Computed values

HSE06 on r2SCAN geometries predicts that an H on metal at an O vacancy holding two H (charge 0) in amorphous 3:1:1 indium-gallium-zinc oxide (remark: such values missed their lab check, which had only other elements; a learned potential made the glass) has a mean magnitude of the ²H quadrupolar coupling constant C_Q over 8 sites of 0.069 MHz, a min. absolute ²H QCC (C_Q, 8 sites) of 0.060 MHz, a highest absolute value of C_Q(²H) across 8 sites of 0.078 MHz and a ²H NQCC (C_Q) magnitude scatter (1σ, N = 8 sites) of 0.007 MHz.

r2SCAN meta-GGA gives a hydroxyl's H at interstitial H (charge -1; with two electrons trapped on metals) in amorphous InGaZnO4 (cooled at 3 K/ps) (remark: such values missed their lab check, which had only other elements; a learned potential made the glass; some sites may ionize in a larger cell; some sites aren't minima in HSE06; most sites include a lasting rearrangement of the glass; most sites are probably less stable than at charge +1) a ²H quadrupole coupling e²qQ/h (C_Q), average magnitude over the 4 sites with the H-bearing O bonded to 1 In and 1 Ga of 0.270 MHz, a ²H quadrupole coupling e²qQ/h (C_Q), average magnitude over the 3 sites with the H-bearing O bonded to 1 In and 1 Zn of 0.272 MHz and a ²H quadrupole coupling e²qQ/h (C_Q), average magnitude over the 3 sites with the H-bearing O bonded to 1 In and 2 Zn of 0.212 MHz.

r2SCAN meta-GGA gives an H on metal at an O vacancy holding one H (charge -1; with two electrons trapped on metals) in amorphous 5:1:3 indium-gallium-zinc oxide (remark: such values missed their lab check, which had only other elements; a learned potential made the glass; most sites may ionize in a larger cell; most sites are probably less stable than at charge +1) a mean magnitude of the ²H quadrupolar coupling constant C_Q over 6 sites of 0.065 MHz, a min. absolute ²H QCC (C_Q, 6 sites) of 0.035 MHz, a highest absolute value of C_Q(²H) across 6 sites of 0.086 MHz and a ²H NQCC (C_Q) magnitude scatter (1σ, N = 6 sites) of 0.022 MHz.

r2SCAN meta-GGA gives an H on metal at an O vacancy holding one H (charge +1) in amorphous In-Ga-Zn oxide (In:Ga:Zn = 3:1:2) (remark: such values missed their lab check, which had only other elements; a learned potential made the glass; some sites aren't minima in HSE06; some sites include a lasting rearrangement of the glass) a size of the quadrupole coupling C_Q of ²H (mean over the 7 sites where it's bonded to 1 In and 1 Zn) of 0.049 MHz.